Calculations on ZrGeO4 (Pmn2_1) with DFT-PBEsol yield an E_f of -2.58 eV/atom.